crystal  system  theory  remark  initial-state O 1s core-level binding energy shift relative to the O average in the defect-free film [eV]  initial-state O 1s core-level binding energy shift relative to the same atom in the defect-free structure [eV]
InGaZnO4 with an amorphous structure  O atom (bonded to 2 Ga and 2 Zn; 2.75 Å from the defect) at interstitial H (charge -1; as H on metal; nearest metals Zn at 1.7 Å, Zn at 1.8 Å, Ga at 3.0 Å, Ga at 3.0 Å and Zn at 3.2 Å)  DFT (r2SCAN)  not checked against measurements; a learned potential made the glass; usually not the lowest form at this charge; without the cell's charged background, about 0.2 eV higher per unit of positive charge; with the core hole its sign may differ  0.49  -0.12